Calculations on a substitutional antimony impurity at the germanium site (Sb_Ge) in monoclinic Ge2SiO6 in #15 (in the growth limit that most favours this defect) with r²SCAN with HSE06 band edges yield a ΔEf(q = +1) with the Fermi energy at the VBM of -1.40 eV, a ΔEf(q = 0) with the Fermi energy at the VBM of 1.90 eV and a ΔEf(q = -1) with the Fermi energy at the VBM of 5.47 eV.
With r²SCAN with HSE06 band edges, we obtain for interstitial Zn in rutile SnO2 in P42/mnm (in the growth that favours it most) (remark: further charges may be stable) a ΔEf(q = +1) with the Fermi energy at the VBM of -0.68 eV.
With r²SCAN with HSE06 band edges, we obtain for Te on Ge's site in BaGeTeO6 in P312 (in the growth that favours it most) (remark: further charges may be stable) a ΔEf(q = +2) with the Fermi energy at the VBM of -4.61 eV, a ΔEf(q = +1) with the Fermi energy at the VBM of -1.40 eV and a ΔEf(q = 0) with the Fermi energy at the VBM of 1.67 eV.
With r²SCAN+rVV10 with HSE06 band edges, we obtain for a substitutional niobium impurity at the vanadium site (Nb_V) in monoclinic V2O3(SeO3)2 in #14 (crystallographic site 4e at (0.39, 0.13, 0.63), synthesis conditions most favoring the defect) a ΔEf(q = 0) with the Fermi energy at the VBM of 0.40 eV.
Calculations on Sb on Ge's site in Sr3Ge2B6O16 in P-1 (in the growth that favours it most) with r²SCAN with HSE06 band edges yield a ΔEf(q = +1) with the Fermi energy at the VBM of -1.03 eV and a ΔEf(q = 0) with the Fermi energy at the VBM of 2.09 eV.
With r²SCAN with HSE06 band edges, we obtain for interstitial Ge in γ-Ge3N4 in Fd-3m (in equilibrium with the phases into which the crystal would decompose) (remark: further charges may be stable) a ΔEf(q = +4) with the Fermi energy at the VBM of 0.23 eV, a ΔEf(q = +3) with the Fermi energy at the VBM of 2.39 eV and a ΔEf(q = +2) with the Fermi energy at the VBM of 3.08 eV.
Calculations on a substitutional aluminum impurity at the zirconium site (Al_Zr) in monoclinic Fr2ZrW3O12 in #5 (in the growth limit that most favours this defect) with r²SCAN with HSE06 band edges (remark: further charges may be stable) yield a ΔEf(q = +1) with the Fermi energy at the VBM of 0.38 eV.
Calculations on a substitutional tungsten impurity at the arsenic site (W_As) in monoclinic Cd3(AsO4)2 in #14 (crystallographic site 4e at (0.39, 0.09, 0.19), synthesis conditions most favoring the defect) with r²SCAN with HSE06 band edges yield a ΔEf(q = +1) with the Fermi energy at the VBM of -2.23 eV, a ΔEf(q = 0) with the Fermi energy at the VBM of 1.23 eV and a ΔEf(q = -1) with the Fermi energy at the VBM of 4.82 eV.
With r²SCAN with HSE06 band edges, we obtain for yttrium on the barium site (Y_Ba) in orthorhombic Ba2Y(CO3)2F3 in #60 (in the growth limit that most favours this defect) a ΔEf(q = +1) with the Fermi energy at the VBM of -2.32 eV, a ΔEf(q = 0) with the Fermi energy at the VBM of 3.65 eV, a ΔEf(q = -1) with the Fermi energy at the VBM of 8.71 eV, a ΔEf(q = -2) with the Fermi energy at the VBM of 15.13 eV and a ΔEf(q = -3) with the Fermi energy at the VBM of 21.28 eV.
Calculations on a native indium interstitial (In_i) in wolframite InTaO4 in #13 (in the growth limit that most favours this defect) with r²SCAN with HSE06 band edges (remark: further charges may be stable) yield a ΔEf(q = +1) with the Fermi energy at the VBM of 1.24 eV.
Calculations on Bi on Si's site in α-quartz SiO2 in P3221 (in the growth that favours it most) with r²SCAN with HSE06 band edges yield a ΔEf(q = +1) with the Fermi energy at the VBM of 1.15 eV.
With r²SCAN with HSE06 band edges, we obtain for a substitutional silicon impurity at the vanadium site (Si_V) in rhombohedral BaZn3V2O8(OH)2 in #166 (in the growth limit that most favours this defect) (remark: By its imaginary polar vibration the perfect crystal would distort at 0 K, and these numbers are for the undistorted form) a ΔEf(q = 0) with the Fermi energy at the VBM of 1.82 eV and a ΔEf(q = -1) with the Fermi energy at the VBM of 3.07 eV.
With r²SCAN with HSE06 band edges, we obtain for a substitutional manganese impurity at the gallium site (Mn_Ga) in wurtz-stannite AgCd2GaS4 (in the growth limit that most favours this defect) a ΔEf(q = +2) with the Fermi energy at the VBM of 0.11 eV, a ΔEf(q = +1) with the Fermi energy at the VBM of 0.13 eV and a ΔEf(q = 0) with the Fermi energy at the VBM of 0.62 eV.
Calculations on a substitutional gadolinium impurity at the lanthanum site (Gd_La) in orthorhombic LaInO3 in #62 (in the growth limit that most favours this defect) with r²SCAN with HSE06 band edges (remark: further charges may be stable) yield a ΔEf(q = 0) with the Fermi energy at the VBM of 0.28 eV.
Calculations on a substitutional nitrogen impurity at the oxygen site (N_O) in triclinic CaBi6V4O20 in #2 (2i, frac. coords. 0.06 0.81 0.42, growth conditions minimizing the defect's E_form) with r²SCAN with HSE06 band edges yield a ΔEf(q = +2) with the Fermi energy at the VBM of -0.13 eV.
Calculations on Sm on Sc's site in zircon-type ScVO4 in I41/amd (in the growth that favours it most) with r²SCAN with HSE06 band edges (remark: further charges may be stable) yield a ΔEf(q = 0) with the Fermi energy at the VBM of 0.51 eV.